DFT results

Crystal	Symmetry	System	Functional	Remark	on-site force constant of Na along the softest direction [eV/Å²]	Na self-force constant in the principal direction of intermediate stiffness [eV/Å²]	on-site force constant of Na along the stiffest direction [eV/Å²]
indium gallium zinc oxide	R3m, rhombohedral	substitutional sodium impurity at the indium site, ordered model, q = -2	DFT-PBEsol	its small supercell probably lowers the symmetry	2.7	5.6	5.7